monoclinic CuIXe (P2₁/c, No. 14) was studied in r2SCAN+D4, where its calculated density equals 4.79 g cm⁻³.

Within DFT-r2SCAN, KClF6 (R-3m) is found to have a calculated density of 2.73 g cm⁻³, a decomposition energy (negative if stable) of -36 meV per atom and an E_coh of 2.19 eV atom⁻¹.

InTe (Fm-3m) was studied in DFT-PBE, where its calculated density equals 6.47 g cm⁻³, its decomposition energy (negative if stable) equals 51 meV per atom, its E_coh equals 2.66 eV atom⁻¹ and its electronic DOS g(EF) equals 0.49 per eV per atom. In experiments on InTe (tetragonal, I4/mcm), the density is 6.29 g/cm³.

NbVC2 (R-3m) was studied in DFT-r2SCAN, where its calculated density equals 6.87 g cm⁻³, its decomposition energy (negative if stable) equals 84 meV per atom, its E_coh equals 7.12 eV atom⁻¹ and its electronic DOS g(EF) equals 0.39 per eV per atom.

Within DFT-r2SCAN, Na2LiLaV2O8 (P-3m1) is found to have a calculated density of 3.95 g cm⁻³ and an E_coh of 5.58 eV atom⁻¹.

tetragonal PtRuSn₂Ta₂ (P-4m2, No. 115) was studied in DFT-r2SCAN, where its calculated density equals 12.48 g cm⁻³, its decomposition energy (negative if stable) equals 5 meV per atom and its E_coh equals 6.20 eV atom⁻¹.

cubic P₇Re₃ (Im-3m, No. 229) was studied in DFT-r2SCAN, where its calculated density equals 8.81 g cm⁻³, its decomposition energy (negative if stable) equals 142 meV per atom, its E_coh equals 4.93 eV atom⁻¹ and its electronic DOS g(EF) equals 0.47 per eV per atom.

Within r2SCAN+rVV10, CsNa3U4Mo2O20 (P-1) is found to have a calculated density of 5.82 g cm⁻³, a decomposition energy (negative if stable) of 6 meV per atom and an E_coh of 6.06 eV atom⁻¹.

jadeite (AlNaO₆Si₂) was studied in DFT-r2SCAN, where its calculated density equals 3.34 g cm⁻³, its decomposition energy (negative if stable) equals -6 meV per atom and its E_coh equals 6.11 eV atom⁻¹. Measurements on AlNaO6Si2 (C2/c) find a density of 3.34 g/cm³ (jadeite, specific gravity).

trigonal yttrium trifluoride (P-3c1, No. 165) was studied in DFT-r2SCAN, where its calculated density equals 5.28 g cm⁻³, its decomposition energy (negative if stable) equals 27 meV per atom and its E_coh equals 6.15 eV atom⁻¹. Experiment gives YF3 (Pnma) a cohesive energy of 6.14 eV per atom (heats of formation). Experiment gives YF3 (orthorhombic YF3 type, Pnma) a density of 5.069 g/cm³ (X-ray density, X-ray diffraction).

monoclinic neptunium(VI) oxide (C2/m, No. 12) was studied in DFT-r2SCAN, where its calculated density equals 8.75 g cm⁻³, its decomposition energy (negative if stable) equals 109 meV per atom and its E_coh equals 6.08 eV atom⁻¹.

HfZr2 (Cmcm) was studied in DFT-r2SCAN, where its calculated density equals 8.64 g cm⁻³, its decomposition energy (negative if stable) equals 42 meV per atom, its E_coh equals 5.90 eV atom⁻¹ and its electronic DOS g(EF) equals 0.74 per eV per atom.

GdCu2 (P6/mmm) was studied in DFT-r2SCAN, where its calculated density equals 8.50 g cm⁻³, its decomposition energy (negative if stable) equals 7 meV per atom, its E_coh equals 4.13 eV atom⁻¹ and its electronic DOS g(EF) equals 0.47 per eV per atom.

Ruddlesden-Popper Sr2SnO4 (I4/mmm) was studied in DFT-r2SCAN, where its calculated density equals 5.72 g cm⁻³ and its E_coh equals 5.24 eV atom⁻¹.

Within DFT-r2SCAN, LuYF6 (P-6) is found to have a calculated density of 6.05 g cm⁻³, a decomposition energy (negative if stable) of 17 meV per atom and an E_coh of 6.14 eV atom⁻¹.

tetragonal Ge₂LaNiZn (I4mm, No. 107) was studied in DFT-r2SCAN, where its calculated density equals 7.33 g cm⁻³, its E_coh equals 4.17 eV atom⁻¹ and its electronic DOS g(EF) equals 0.319 per eV per atom.

spinel S₄Sc₂Zn was studied in DFT-r2SCAN, where its calculated density equals 3.26 g cm⁻³, its decomposition energy (negative if stable) equals 3 meV per atom and its E_coh equals 4.90 eV atom⁻¹.

Within DFT-r2SCAN, tetragonal SiV₂ (I422, No. 97) is found to have a calculated density of 5.43 g cm⁻³, a decomposition energy (negative if stable) of 131 meV per atom, an E_coh of 5.12 eV atom⁻¹ and an electronic DOS g(EF) of 0.82 per eV per atom. When SiV2 (phase not stated) is measured, the density is 5.48 g/cm³ (288 to 298 K).

half-Heusler NbRuSb (F-43m) was studied in DFT-r2SCAN, where its calculated density equals 8.96 g cm⁻³, its decomposition energy (negative if stable) equals -218 meV per atom and its E_coh equals 5.62 eV atom⁻¹.

orthorhombic Ni₂P₂ScTa (Pmn2₁, No. 31) was studied in DFT-r2SCAN, where its calculated density equals 8.52 g cm⁻³, its decomposition energy (negative if stable) equals 44 meV per atom, its E_coh equals 5.69 eV atom⁻¹ and its electronic DOS g(EF) equals 0.41 per eV per atom.

rhombohedral B₂CN₂ (R3m, No. 160) was studied in DFT-r2SCAN, where its calculated density equals 3.49 g cm⁻³, its decomposition energy (negative if stable) equals 157 meV per atom and its E_coh equals 6.86 eV atom⁻¹.

CaCeUO6 (P3m1) was studied in DFT-PBEsol, where its calculated density equals 7.34 g cm⁻³.

trigonal Mo₂S₃Se (P3m1, No. 156) was studied in r2SCAN+D4, where its calculated density equals 5.41 g cm⁻³ and its decomposition energy (negative if stable) equals 7 meV per atom.

Within DFT-r2SCAN, cubic CuNiTh₂ (Fm-3m, No. 225) is found to have a calculated density of 11.13 g cm⁻³, a decomposition energy (negative if stable) of 172 meV per atom, an E_coh of 5.21 eV atom⁻¹ and an electronic DOS g(EF) of 1.01 per eV per atom.

monoclinic BaCsP₇ (P2₁/m, No. 11) was studied in r2SCAN+rVV10, where its calculated density equals 3.01 g cm⁻³, its decomposition energy (negative if stable) equals 44 meV per atom and its E_coh equals 3.65 eV atom⁻¹.

trigonal Au₂Mg₁₀Pd₉ (P-3, No. 147) was studied in DFT-r2SCAN, where its calculated density equals 7.90 g cm⁻³, its decomposition energy (negative if stable) equals 11 meV per atom, its E_coh equals 3.58 eV atom⁻¹ and its electronic DOS g(EF) equals 0.37 per eV per atom.

orthorhombic AgCa (Cmcm, No. 63) was studied in DFT-r2SCAN, where its calculated density equals 4.58 g cm⁻³, its E_coh equals 2.78 eV atom⁻¹ and its electronic DOS g(EF) equals 0.622 per eV per atom.

Within DFT-PBE, cubic lanthanum monobismuthide (Fm-3m, No. 225) is found to have a calculated density of 7.82 g cm⁻³, a decomposition energy (negative if stable) of -199 meV per atom, an E_coh of 4.45 eV atom⁻¹ and an electronic DOS g(EF) of 0.13 per eV per atom.

Nd3Tm4Mg13 (P4mm) was studied in DFT-r2SCAN, where its calculated density equals 4.56 g cm⁻³.

Within r2SCAN+rVV10, triclinic GeMo₄Ru₂Se₈ (P-1, No. 2) is found to have a calculated density of 7.17 g cm⁻³, an E_coh of 4.68 eV atom⁻¹ and an electronic DOS g(EF) of 0.519 per eV per atom.

Within DFT-r2SCAN, orthorhombic copper aluminum telluride (Pna2₁, No. 33) is found to have a calculated density of 5.24 g cm⁻³, a decomposition energy (negative if stable) of 8 meV per atom and an E_coh of 3.42 eV atom⁻¹. Experiment gives CuAlTe2 (chalcopyrite, I-42d) a density of 5.5 g/cm³.

Within DFT-r2SCAN, tetragonal F₈LaPa (P422, No. 89) is found to have a calculated density of 5.98 g cm⁻³, a decomposition energy (negative if stable) of -37 meV per atom and an E_coh of 5.96 eV atom⁻¹.